First-principles data

With derived from G0W0@r2SCAN (with r2SCAN's spin-orbit coupling added), we obtain for AgSiAs [R3m] a theoretical absolute difference between the G0W0+SOC band gap and 0.95 eV of 0.34 eV.

With derived from G0W0@r2SCAN (with r2SCAN's spin-orbit coupling added), we obtain for HfSiTe4 [Cmc21] a theoretical absolute difference between the G0W0+SOC band gap and 0.95 eV of 0.10 eV.

Calculations on Ca3Zn2As2H4 [I4/mmm] with derived from G0W0@r2SCAN (with r2SCAN's spin-orbit coupling added) yield a theoretical absolute difference between the G0W0+SOC band gap and 0.95 eV of 0.76 eV.